| Compound | Symmetry | System | Theory | Remark | Result |
|---|---|---|---|---|---|
| alpha-cristobalite SiO2 (101) surface carrying 4.9 × 10¹⁴ single silanols/cm² | - | band of the rock of CH3 bonded to C (mixed with the C-C stretch of CH3 bonded to C; 2 modes per cell) at the reacting site after the step O-H* + Ru(EtCp)(dmpd) → O-Ru(EtCp)* + Hdmpd (dmpd = 2,4-dimethylpentadienyl), 1.6 nm² cell | r²SCAN+rVV10 | the product may have lower forms | weight of the assigned motion in the band 38 % |
| initially adsorbate-free β-Si3N4(0001) surface in a rearranged configuration, carrying adsorbed Cl at 12.0/nm² | - | 1.50 nm² cell | r²SCAN+rVV10 | a rebuilt layer, which a real surface needn't reach; from a provisional projection | mean Cl-Si ICOHP for added Cl bonded to 1 Si -7.86 eV; mean BO(Cl–Si) by ICOBI, added Cl bonded to 1 Si 0.91 |
| the intermediate in the aqueous cleavage of the Ge-Ge bond of GeH2-Ge on an edge of a ten-atom cage cut from germanium and capped with H, as on a (100) face (a cluster model of germanium) by OH⁻ | - | 3 further explicit waters, etchant at 1 mol/L, direct path with no adduct; at this point: with the bond broken and a new group on the center | ωB97M-V/SMD//B3LYP-D4 | - | net atomic charge of the germanium centre from intrinsic atomic orbitals 0.69 e; IAO partial charge of the leaving germanium atom -0.39 e; Ge-O WBO (newly formed bond) 0.71 |
| elementary step CHCCH* + * → CHC* + CH* on Ir(100) | - | - | r²SCAN+rVV10//rev-vdW-DF2 | the same calculation in rev-vdW-DF2 missed its lab check | E_a from the adsorbed reactant 1.00 eV |
| In-Ga-Zn oxide (amorphous, 1:2:1 metal atomic ratio) | - | Zn atom (bonded to 4 O at 1.93 to 1.97 Å), defect-free, quenched sample 6 | HSE06 on r²SCAN geometries | such values missed their lab check; a learned potential made the glass | C_Q(⁶⁷Zn) 13.5 MHz |
| disilicon dinitride oxide (Si2N2O) | Cmc21 | Cr substitutional on Si (Cr_Si), charge -2, spin 2, about C1 symmetry, nucleus: Si with 1 O at 1.64 Å and 3 N at 1.65 to 1.74 Å, 2.97 Å from the atom with the most spin | HSE06 | - | spin-up minus spin-down electron count in the atom's Voronoi cell 0.014 electrons; site-projected net spin of s character (PAW sphere) 0.002 electrons; spin-up minus spin-down p occupation in the atom's PAW sphere 0.004 electrons; d-orbital spin population in the atom's PAW sphere 0.003 electrons |
| fluorinated α-Al2O3 (0001) surface with an F coverage of 15.3 nm⁻² | - | reaction Al* + 3 F* + NH3(g) → Al vacancy + AlF2(NH2)(g) + HF(g) at a top Al atom (originally bonded to 3 O and 3 F), 1.37 nm² cell | r²SCAN+rVV10 | this method missed its lab check on which materials etch | net reaction energy per atom removed 5.72 eV |
| In-Ga-Zn oxide (amorphous, 1:1:2 metal atomic ratio) | - | O atom (bonded to 1 Ga and 2 Zn; 3.16 Å from the defect) at an O vacancy holding one H (charge +1; as H on metal; the missing O was bonded to 1 Ga and 3 Zn; nearest metals Zn at 1.8 Å, Zn at 1.8 Å, Zn at 2.2 Å, Ga at 2.7 Å and Zn at 3.3 Å) | HSE06 on r²SCAN geometries | such values missed their lab check; a learned potential made the glass | ¹⁷O C_Q 5.57 MHz |
| interstitial Ir in amorphous Hf2Si2O5N2 | - | charge +3, mean over cells' lowest sites | r2SCAN | a learned potential made the glass | Bader charge of Ir 1.33 e; total spin moment M_tot 0.0 μB |
| amorphous In-Zn-O with In:Zn = 2:1 | - | Zn atom (bonded to 4 O; 2.37 Å from the defect) at interstitial H (charge -1; as a hydroxyl; nearest metals Zn at 2.4 Å, Zn at 2.5 Å, In at 2.7 Å, In at 2.8 Å and In at 3.0 Å) | r2SCAN | not checked against measurements; a learned potential made the glass; metals trap two of the electrons, and in HSE06 such forms are almost never as stable as charge +1; includes a lasting rearrangement of the glass; without the cell's charged background, about 0.2 eV higher per unit of positive charge; with the core hole its sign may differ | initial-state ΔBE(Zn 1s) vs. the Zn mean in the defect-free film -0.09 eV; initial-state Zn 1s core-level shift (CLS) from the same atom's binding energy in the pristine structure -0.06 eV |
| amorphous Ga-Zn oxide (Ga:Zn = 5:1) | - | Ga atom (neighbours O at 1.90, 1.93, 2.00 and 2.08 Å; H at 1.63 Å; nearest metal Ga at 2.85 Å; 1.63 Å from the defect) at interstitial H (charge -1; as H on metal; nearest metals Ga at 1.6 Å, Ga at 1.6 Å, Ga at 2.9 Å, Ga at 3.0 Å and Ga at 3.3 Å) | LAK ΔSCF on r²SCAN geometries | not checked against measurements; a learned potential made the glass; usually not the lowest form at this charge; without the cell's charged background, about 0.2 eV higher per unit of positive charge | Ga 2p core-level shift (CLS) from the mean Ga binding energy in the pristine film 0.02 eV |
| the reaction Mo((CH3)3CN)2Cl2* → Mo((CH3)3CN)Cl2* + (CH3)3CN* on Mo(110) precovered with 6.8 Cl per nm² | - | 1.75 nm² cell | RPBE//rev-vdW-DF2 | - | E_TS relative to the gas-phase reactant 2.77 eV; transition-state energy relative to that on the clean surface, both referenced to the gas phase 4.34 eV |
| non-crystalline Y2Si2O7 | - | one Ar atom, at one cell's lowest site, centred 2.46 Å from the nearest atom of the undisturbed glass, closest contact Ar to O 2.72 Å | PBE0-D3(BJ) on r²SCAN+rVV10 geometries | not checked against measurements; a learned potential made the glass; bonds of the glass change | gas insertion energy E_ins (w.r.t. the free gas, negative for binding) 0.72 eV |
| amorphous In-Ga oxide (In:Ga = 3:1) | - | In atom (bonded to 6 O; 3.39 Å from the defect) at an O vacancy holding two H (charge 0; as two H on metals; the missing O was bonded to 3 In and 1 Ga; nearest metals Ga at 2.1 Å, In at 2.2 Å, In at 2.2 Å, In at 2.3 Å and In at 3.6 Å) | r2SCAN | not checked against measurements; a learned potential made the glass; with the core hole its sign may differ | initial-state ΔBE(In 1s) vs. the In mean in the defect-free film -0.03 eV; initial-state In 1s core-level shift (CLS) from the same atom's binding energy in the pristine structure 0.04 eV |
| gas-phase reaction of Pt(CH3)2(CO)2 with HI giving the oxidative-addition product PtH(CH3)2I(CO)2 | - | - | r²SCAN-D4//ωB97X-D3(BJ) | the same calculation in ωB97M-V missed its lab check on transition metals' reaction enthalpies; the path may end in a higher isomer of the product | heat of reaction ΔH at 298 K -19.3 kJ mol⁻¹ |
| the aqueous cleavage of the Ge-O bond of Ge(GeH3)2(OH)-OGeH3 (a cluster model of germanium's native oxide) by acid hydrolysis with H3O⁺ | - | 3 further explicit waters, etchant at 1 mol/L, associative path | ωB97M-V/SMD//B3LYP-D4 | this method missed its lab check | contribution of the gas-phase electronic energy to Δ‡G at T = 25 °C -92.6 kJ mol⁻¹; ΔΔG‡_solv (continuum model, 25 °C) 52.0 kJ mol⁻¹; zero-point component ΔE_ZPE of the Gibbs activation energy at 25 °C 11.1 kJ mol⁻¹; finite-temperature enthalpy correction to the Gibbs free energy barrier (without ZPVE) at 25 °C -3.2 kJ mol⁻¹; activation entropy term −TΔS‡ at 25 °C 63.5 kJ mol⁻¹ |
| P substituting for Ru in amorphous Ru72B28 | - | mean over sites | RPBE on r²SCAN geometries | the same calculation in r2SCAN missed its lab check; a learned potential made the glass; some hops differ from the host atom's; some hops end in hardly any well; only 2 sites gave a value; sites were chosen for an easy hop of the host's atom | E_a(vacancy hop) − E_a(Ru self-hop), from barrier difference minus vacancy binding 0.17 eV |
| gallium(III) nitride (GaN) | - | N–N defect pair (N_i–N_i), charge +1, C1 symmetry, local vibrational mode: the 6th highest of 7, in a phonon gap | r2SCAN | its lab check passed, but had no case like this | harmonic vibrational frequency 372 cm^-1; harmonic vibrational wavenumber after double ¹⁴N → ¹⁵N substitution of the defect's two N atoms 367 cm^-1 |
| interstitial H near the interface of ZrO2/SiO2 on Si(001) | - | 6.5 Å into the Si from interface 1, the upper (001) face of Si against SiO2, bonded to 2 Si at charge +1, bonded to 1 Si at charge -1, Fermi level at the VBM of Si, against H2 molecules | HISS | one site in one model; its depth differs with its charge; not checked against measurements | defect formation energy E_f for q = -1 2.80 eV |
| germanium (Ge) | - | vacancy–F defect pair (V_Ge–F_i), net spin 2 μB at charge -1 and 1 μB at charge -2 | r²SCAN + one-dimensional multiphonon theory with HSE06 coupling | the spin is unsure; a lower electronic state was found; from an extrapolated curve; such values missed their lab check badly, and real capture can be far faster | electron capture cross section by direct multiphonon emission at 300 K for the defect in charge state -1 1.2e-15 cm² |
| elemental silicon (Si) | - | C–Cl defect pair (C_Si–Cl_i), net spin 1 μB at charge 0 and 0 μB at charge -1, in a metastable form at charge 0 | HSE06 | it has rearranged away from the named sites | ε(0/−) − E_v 1.00 eV; E_c − ε(0/−) 0.14 eV |
| Co_Mo with an adjacent Se vacancy in freestanding single-layer 2H-MoSe2 | - | - | r²SCAN+rVV10 | not checked against measurements | formation energy when neutral (from hcp Co, bcc Mo and solid Se) 4.73 eV |
| zinc(II) oxide (ZnO) | - | Al–Cu defect pair (Al_Zn–Cu_Zn), charge +1, Cs symmetry, local vibrational mode: the 4th highest of 7, mostly of atoms other than the defect's Al | r2SCAN | its lab check passed, but had no case like this | harmonic vibrational frequency 656 cm^-1 |
| P-4m2 InAlP2 doped with 1.4×10²¹ cm⁻³ Si (12.5% of the In sites) | - | ordered alloy, periodic array of neutral dopants, at the undoped r2SCAN lattice, no spin-orbit coupling | TASK on r²SCAN geometries | the same calculation in HSE06 missed its lab check | optical effective mass for E ∥ c (pure host, rigid bands, equal electron count) 0.381 m_e; Drude effective mass transverse to the c axis of the dopant-free host with the same number of electrons in rigid bands 0.504 m_e |